Calculated properties

formula  space group  case  method  remark  result
bare Rh(111) substrate  -  ordered monolayer of the alcohol C4H10O (R-OH → RO* + ½ H2, R = butyl), 5.36 molecules per nm², 1 per cell  r²SCAN+rVV10 on rev-vdW-DF2 geometries  this kind of calculation missed its lab check; such changes were mostly too negative  change in work function on coating -1.55 eV
indium nitride (InN)  -  Rh substitutional on In, with the pure elements as reservoirs  HSE06  an unsure finite-size correction; a hybrid suits this metal reservoir poorly; not checked against measurements  formation energy with Fermi level in mid gap 1.70 eV; most stable charge with Fermi level in mid gap 2 e; formation energy with Fermi level at valence band top (charge +2) 1.02 eV
reaction Ru(chd)(CO)3* → Ru(CO)3* + chd* on Ru(0001) precovered with 3.8 CO per nm²  -  1.59 nm² cell, chd: 1,3-cyclohexadiene  harmonic transition-state theory on optB88-vdW//rev-vdW-DF2  the same calculation in rev-vdW-DF2 missed its lab check on clean surfaces' barriers; only an estimate, as no saddle converged; may be too fast, as any rise to the separated fragments isn't counted  log10 of the forward rate constant in s⁻¹ (200 °C) -3.2; log10 of the forward rate constant in s⁻¹ (300 °C) -0.3; log10 of the forward rate constant in s⁻¹ (400 °C) 1.8; log10 of the reaction probability per collision from the gas (300 °C, if the layer doesn't block it) 0.0
a free-standing (001) film of 6 cation layers cut from antipolar orthorhombic (Pbca) Hf0.5Zr0.5O2  -  indexed on a 10.0 × 5.2 × 5.1 Å cell, Hf and Zr in alternate planes, at -1.5% biaxial strain, bare  PBEsol on r²SCAN+rVV10 geometries  not checked against measurements; it may have no barrier to the lower form; only metastable  surface energy (mean of both faces, relative to the equally strained crystal) 1.70 J/m2; energy relative to the bulk monoclinic (P21/c) phase without strain 512.1 meV per cation; magnitude of the difference between its faces' vacuum levels 0.00 eV
amorphous mixed oxide of indium, gallium and zinc in the atomic proportions 5:1:3  -  O atom (bonded to 3 In and 1 Zn; 3.85 Å from the defect) at interstitial H (charge +1; as a hydroxyl; nearest metals Zn at 2.4 Å, Zn at 2.5 Å, Zn at 2.5 Å, In at 2.6 Å and In at 2.7 Å)  HSE06 on r²SCAN geometries  such values missed their lab check; a learned potential made the glass; the structure isn't a minimum in HSE06; includes a lasting rearrangement of the glass  quadrupole coupling C_Q of ¹⁷O -2.94 MHz
monoclinic ZrO2  P21/c  Cl on O's site next to Nb on Zr's site, charge -1, spin 1/2, on the O site with 3 Zr at a mean 2.09 Å, about C1 symmetry, nucleus: Zr with 7 O at 2.06 to 2.30 Å, 3.4 Å from the atom with the most spin  DD-PBE0 on HSE06 geometries  hardly checked against measurements for such a metal; the isotropic part lacks core polarization  axial ⁹¹Zr hyperfine coupling b (A∥ = a + 2b) 0.49 MHz
α-cristobalite SiO2(101) with 4.9 single silanols per nm²  -  reaction La-O-H* + InMe3 → La-O-InMe2* + CH4 (next cycle's ligand exchange; following O-H* + LaCp3 → O-La(C5H5)2* + CpH and then O-La(C5H5)2* + H2O → O-La(C5H5)(OH)* + CpH and then O-La(C5H5)(OH)* + H2O → O-La(OH)2* + CpH; the grafted La is bonded to two O and two OH of the surface), 1.63 nm² cell  HSE06-D3(BJ)//r²SCAN+rVV10  the reference surface relaxed to a lower form; the starting fragment isn't quite the equation's  calculated gap of the thin slab with its surface states (before the step) 6.59 eV; highest occupied level of the slab (before the step, relative to vacuum) -7.80 eV; lowest unoccupied level of the slab (before the step, relative to vacuum) -1.21 eV; calculated gap of the thin slab with its surface states (at the transition state) 5.17 eV; calculated gap of the thin slab with its surface states (after the step, with any gaseous product gone) 5.98 eV; highest occupied level of the slab (after the step, with any gaseous product gone, relative to vacuum) -7.30 eV
cubic BN (F-43m) with Ge on 6.25% of the B sites (5.3×10²¹ cm⁻³)  -  periodic array of neutral dopants, at the undoped r2SCAN lattice, no spin-orbit coupling  TASK on r²SCAN geometries  not checked against measurements  shift of the valence band edge on doping (aligned at the host's cores) -0.134 eV; spectral weight kept by the valence band edge 96 %; share of the valence band edge on Ge 1.8 %; shift of the conduction band edge on doping (aligned at the host's cores) -0.499 eV; spectral weight kept by the conduction band edge 97 %; share of the conduction band edge on Ge 16 %
adsorbate-free Al(111)  -  band of the Al-C stretch of C bonded to Al and O (one mode per cell) at the reacting site after the step Ru(dmbd)(CO)3 → Ru(dmbd)(CO)2* + CO* (dmbd = 2,3-dimethylbutadiene), 1.1 nm² cell  rev-vdW-DF2  not checked against measurements; the product may have lower forms  infrared intensity (per cell, field normal to the surface) 0.1 km/mol
silicon nitride (Si3N4)  P31c  α-Si3N4-type structure, in tension along [0001], other stresses relaxed  r²SCAN  -  strain energy (at 30% tensile strain) 763.1 meV/atom
amorphous Ga-Zn oxide (Ga:Zn = 5:1)  -  O atom (bonded to 2 Ga and 1 Zn; 3.04 Å from the defect) (the higher in coupling of 2 such) at an O vacancy with one H 2.9 Å away (charge -1; as H on metal; the missing O was bonded to 3 Ga; the metals nearest to the vacant site are Ga at 1.5 Å, Ga at 1.6 Å, Ga at 2.1 Å, Ga at 3.1 Å and Ga at 3.5 Å)  HSE06 on r²SCAN geometries  such values missed their lab check; a learned potential made the glass; metals trap two of the electrons  quadrupole coupling C_Q of ¹⁷O 6.07 MHz
reaction Ni(dmap)2* + O* → Ni(CH3N(CH3)CH2C(CH3)O)(dmap)* + OH* on Ni(111)  -  dmap: 1-dimethylamino-2-propoxide  harmonic transition-state theory on rev-vdW-DF2  this method missed its lab check on barriers  log10 of the backward rate constant in s⁻¹ (300 °C, per site at unit coverages) 1.6
Pd_2 on hydroxylated m-HfO2(-111) (2.3 terminal and 2.3 bridging OH groups per nm²)  -  lowest flat-lying form  r²SCAN+rVV10  -  shortest Pd-Pd distance within the cluster 2.88 Å; shortest distance to a surface O atom 2.14 Å; net Bader charge on the cluster 0.05 e; net Hirshfeld spin moment on the cluster 0.0 μB; adhesion energy against the free cluster frozen in this shape (positive if bound) 4.03 eV
AlN(10-10), with one F on each top Al and one H on each top N  -  Cl atom (in ClH2Si; bonded to Si) of reacted SiH2Cl2 (split into ClFH2Si (with F from the slab, with no bond to the surface) and Cl (on Al)), coverage 1.08 per nm²  PBEsol ΔSCF on r²SCAN+rVV10 geometries  not checked against measurements; other products may be lower  core-level Cl 2p3/2 binding-energy shift (relative to Cl bonded to Si in gaseous SiH2Cl2) -0.24 eV
interstitial H near the Si(111)/Si3N4 interface  -  4.1 Å into the Si from interface 2, bonded to 2 Si at charge +1, bonded to 1 Si at charge -1  HSE06  one site in one model; this method missed its lab check  vertical level above valence band of Si (charge +1 to 0) 0.96 eV; relaxation energy after the vertical transition (charge +1 to 0) 0.10 eV; vertical level above valence band of Si (charge 0 to +1) 0.75 eV; relaxation energy after the vertical transition (charge 0 to +1) 0.11 eV; mass-weighted displacement ΔQ between the charge states (+1/0) 1.0 amu^½ Å
WC  P-6m2  WC-type structure, in shear on (0001) along [2-1-10], other stresses relaxed  PBEsol  past the first instability in r2SCAN  true shear stress (at 17.5% shear strain) 43.0 GPa; true shear stress (at 21% shear strain) 45.4 GPa; true shear stress (at 23% shear strain) 46.1 GPa; true shear stress (at 24.5% shear strain) 45.8 GPa; true shear stress (at 26.2% shear strain) 44.4 GPa; true shear stress (at 28% shear strain) 41.9 GPa
reaction Ir(Cp)* + O* → Ir* + cyclo[CH(O)CHCHCHCH]* on Ir(100)  -  -  optB88-vdW//rev-vdW-DF2  this method puts whole depositions too far uphill  reaction energy (each species adsorbed separately) 0.64 eV
Nb-substituted rutile GeO2 (P42/mnm) ([Nb] = 7.5×10²⁰ cm⁻³, 2.08% of Ge sites)  -  periodic array of neutral dopants, at the undoped r2SCAN lattice, no spin-orbit coupling  LAK on r²SCAN geometries  not checked against measurements  mean energy of the minority-spin Nb d level in the conduction band (above the valence band edge) 4.69 eV; bottom of the minority-spin Nb d level in the conduction band (above the valence band edge) 4.42 eV; top of the minority-spin Nb d level in the conduction band (above the valence band edge) 4.93 eV; filling of the minority-spin Nb d level in the conduction band 0.0 %; share on Nb of the minority-spin Nb d level in the conduction band 66 %
Hf0.75Zr0.25O2:Ti (3.12 cat%) in the monoclinic P21/c phase  -  stress-free, one quasi-random Hf23Zr8TiO64 cell  r²SCAN+rVV10  -  mean Born effective charge of Ti 5.09 e; mean Born effective charge of Hf 5.17 e; mean Born effective charge of Zr 5.25 e; mean Born effective charge of O -2.60 e
the reaction Al(CH3)2Cl2* → Al(CH3)2Cl* + Cl* on Al-terminated Ni2Al3(10-11)  -  -  RPBE//rev-vdW-DF2  -  activation barrier from the adsorbed reactant 0.27 eV
TaBr5 adsorbed on Br-precovered (6.5 nm⁻²) Si-terminated TaSi2(10-12)  -  1.53 nm² cell  r²SCAN+rVV10//rev-vdW-DF2  the same calculation in rev-vdW-DF2 missed its lab check on clean surfaces; an adsorbed state may be short-lived; the clean surface was searched harder than the layer; it binds differently on the clean surface  change in adsorption energy from the clean surface (positive if weaker) 1.67 eV
4H-SiC(0001):OH, with a 1:1 ratio of OH to top-layer Si atoms  -  ordered monolayer of the silanetriol C12H25F3O3Si (O-H* + R-Si(OH)3 → O-Si(OH)2R* + H2O, R = 12,12,12-trifluorododecyl), 4.07 molecules per nm², 1 per cell  rev-vdW-DF2  not checked against measurements; on the hexagonally stacked one of this polytype's two terraces; the silanes aren't cross-linked  reaction energy per molecule (from the uncoated surface and the gas, negative if favourable) -1.34 eV; reaction energy per area (from the uncoated surface and the gas, negative if favourable) -5.4 eV/nm²
tetragonal STO  -  Os substitutional on Ti, charge +2, spin 1, about C1 symmetry, nucleus: O with 1 Os at 1.87 Å, 1 Ti at 2.15 Å and 2 Sr at 2.72 to 2.73 Å, 1.87 Å from the atom with the most spin, mean of 2 alike  r²SCAN on HSE06 geometries  some of the distortion may be the host's own  quadrupole coupling eQVzz/h of ¹⁷O 2.88 MHz; net spin on the atom (in its Voronoi cell) 0.102 electrons
cubic indium(III) oxide  -  Co substitutional on In, S6-symmetric In site, charge +1, 1 unpaired electron, no free-carrier scattering, 1e20 defects/cm³  HSE06 (partly with r²SCAN force constants) + T-matrix and Boltzmann transport  the same calculation in r2SCAN missed its lab check on dopants that give free carriers; the defect's scattering is probably a little low; leaves out scattering by the defect's spin or reorientation; the change in the bonds probably reaches beyond the atoms calculated  lattice thermal conductivity at 300 K (free paths limited by boundaries to 20 nm) 3.57 W/(m K); lattice thermal conductivity at 300 K (free paths limited by boundaries to 100 nm) 5.84 W/(m K); lattice thermal conductivity at 300 K (free paths limited by boundaries to 1000 nm) 9.69 W/(m K)
Ge dangling bond back-bonded to two Ge and one O near the GeO2/Ge(001) interface  -  0.9 Å into the Ge from interface 1, total charge 0, reaction: Ge• + HF → Ge-F + H  RPBE  one path at one site in one model; an end point may not be fully relaxed; the path dips below its start; the path dips below its end; not checked against measurements  reaction energy (final less initial state) 1.60 eV
amorphous In-Ga oxide (In:Ga = 1:5)  -  Ga atom (neighbours O at 1.81, 1.84 and 1.87 Å; H at 1.57 Å; nearest metal Ga at 2.94 Å; 1.57 Å from the defect) at interstitial H (charge -1; as H on metal; nearest metals Ga at 1.6 Å, Ga at 2.3 Å, Ga at 2.4 Å, Ga at 2.9 Å and In at 3.2 Å)  LAK on r²SCAN geometries  such values missed their lab check; a learned potential made the glass; usually not the lowest form at this charge  quadrupole coupling C_Q of ⁷¹Ga -15.5 MHz; field-gradient asymmetry η 0.34
Ti-doped polar orthorhombic HfO2 (Pca2₁) with Ti on 6.25% of cation sites  -  (001) film at +1% biaxial strain, one quasi-random Hf30Ti2O64 cell, uniform polarization reversal with the polar and spacer layers swapping roles  HSE06 on r²SCAN+rVV10 geometries  -  calculated band gap (at the transition state) 4.54 eV
SiH3SiH2 adsorbed on Si-terminated CoSi2(111) precovered with 2.7 (Cp) per nm²  -  1.49 nm² cell  rev-vdW-DF2  the layer rearranges into a higher form than its reference, and a lower one may exist; the search may have missed a lower arrangement of the layer  shortest bond from adsorbate Si to surface Co 2.25 Å; shortest bond from adsorbate Si to surface Si 2.54 Å; shortest bond from adsorbate H to surface Si 1.83 Å; longest Si-H bond length within the adsorbate 1.64 Å; Si-Si bond length within the adsorbate 2.37 Å
P–O scission by H3PO4(aq) in PO(OH)2-OPO(OH)2 (PSG cluster model)  -  3 further explicit waters, etchant at 1 mol/L, associative path  r²SCAN-D4/SMD//B3LYP-D4  this method missed its lab check  Gibbs energy of the reactant complex relative to the separated reactants (25 °C) -42.1 kJ/mol; Gibbs energy of the first transition state relative to the separated reactants (P-O forms and H transfer, 25 °C) 67.8 kJ/mol; Gibbs energy of the intermediate relative to the separated reactants (adduct, 25 °C) 63.5 kJ/mol; Gibbs energy of the second transition state relative to the separated reactants (P-O breaks and H transfer, 25 °C) 57.6 kJ/mol; Gibbs energy of the product complex relative to the separated reactants (25 °C) -35.4 kJ/mol
silicon (Si)  -  S–Ni defect pair (S_Si–Ni_i), charge +2, C1 symmetry  HSE06 at r²SCAN's lattice  -  bond length S-Ni (at the defect, 64-site cell, one k-point) 2.143 Å
W2N  I41/amd  Cr migration by the interstitial mechanism  optB86b-vdW on r²SCAN geometries  not checked against measurements; the host's order may not be its lowest  migration barrier (in all three dimensions) 0.87 eV; solution energy at the highest saddle (against bulk Cr) 5.96 eV
reaction Ni(CH2CHCH)(Cp)* → Ni(Cp)* + CH2CHCH* on Al-terminated NiAl(100)  -  -  r²SCAN+rVV10//rev-vdW-DF2  this method puts whole depositions too far uphill  reaction energy (each species adsorbed separately) -0.88 eV